Computed values

tetragonal InZnZrHf (space group I4/mmm), at 15 GPa by DFT-r2SCAN (remark: without LO-TO splitting) -> top optical phonon 242 cm⁻¹